Simulation summary

orthorhombic Al6W2Mo (C222, No. 21) / r²SCAN / crystallographic density D_x: 7.605 g/cm3 / mean NN distance: 2.638 Å / a: 4.813 Å / lattice parameter b: 8.388 Å / length of lattice vector c: 6.766 Å / mean Mo-site bond distance (CN = 10): 2.725 Å
trigonal Zn4Mg4S7Se (P3m1, No. 156), -3% equibiaxial strain in (10-10) / DD-RSH-CAM / calculated smallest valence-to-conduction band gap at the same k-point: 3.758 eV
rhombohedral B7P4Sb3 (R3m, No. 160) / MACE-MPA-0 (machine-learned potential) / bulk modulus B_0: 136 GPa
tetragonal Pd9MnTa2 (I4/mmm, No. 139), uniaxial strain ∥ [100]: +2.4% / GGA-PBEsol (remark: not the ground state) / electronic DOS in a window of about ±0.4 eV centered on the Fermi energy: 0.527 states/eV per atom / near-E_F spin polarization: 5.15 % / maximum local spin moment: 4.199 Bohr magnetons / energy difference ΔE with respect to the unstrained lattice: 6.438 meV per atom / σ_uniaxial (tensile > 0): 5.532 GPa
rhombohedral Sn3GeSe4 (R3m, No. 160), uniaxial strain ∥ [0001]: +0.5% / r²SCAN / average volume per atom: 27.1 A^3/atom
orthorhombic AlGa2AsN2 (C2221, No. 20) / PET-MAD-S 1.6 (machine-learned potential) / formation energy: -0.50 eV/atom
hexagonal InZr2N (P63/mmc, No. 194), uniaxial strain ∥ [0001]: +1% / WC / electronic DOS in a window of about ±0.2 eV centered on the Fermi energy: 0.412 states/eV per atom
rutile VO2 (P42/mnm, No. 136), udud magnetic order / LDA / relative energy (FM start = 0): 19.36 meV per V atom
ZnPb4Se4Te (I4mm) / HSE06 / calculated VBM–CBM gap: 0.78 eV
Hf4Mn (Ibam) / LDA (remark: doubtful: the smearing may have much effect on the result) / electronic DOS in a window of about ±0.2 eV centered on the Fermi energy: 1.281 states/eV per atom / maximum local spin moment: 0.001 Bohr magnetons
orthorhombic Pb2Cd2SeTe3 (Fmm2, No. 42) / HSE06 / crystallographic density D_x: 5.792 g/cm3 / mean NN distance: 2.828 Å / a: 9.308 Å / lattice parameter b: 9.680 Å / length of lattice vector c: 14.01 Å / mean Pb-site bond distance (CN = 4): 3.092 Å
Cd5HgSSe5 (P3m1) / HLE17 / calculated VBM–CBM gap: 1.10 eV